crystal, symmetry, theory, result
dibarium silicate, P-3m1, HSE, calculated smallest direct gap 5.52 eV
NaLaSe2, R-3m, HSEsol, calculated smallest direct gap 3.37 eV; calculated density 4.78 g/cm^3; energy relative to competing phases -35 meV atom⁻¹
Li4UO5, I4/m, r²SCAN+U, calculated smallest direct gap 2.68 eV
Tl3SbTeSe2, P21, HSE, calculated smallest direct gap 1.43 eV; calculated Eg (with SOC) 1.00 eV
Ge2RuI6, P2/m, HSE, calculated smallest direct gap 1.24 eV
LaScSe3, Pnma, r²SCANh, calculated smallest direct gap 2.26 eV; calculated density 5.40 g/cm^3; energy relative to competing phases -10 meV atom⁻¹
BaPdO2, Cmcm, HSE, calculated smallest direct gap 2.43 eV; calculated density 6.64 g/cm^3
RbMn2AlO6, Cm, HSE, calculated smallest direct gap 4.23 eV
AcMgPTe, P21/c, HSE, calculated smallest direct gap 1.43 eV
Ga(SO4)F, C2/c, r²SCAN+rVV10, calculated smallest direct gap 5.09 eV
technetium(III) bromide, P-62m, HSE, calculated smallest direct gap 1.44 eV
Hg2RhTaO6, C2/m, HSE, calculated smallest direct gap 2.38 eV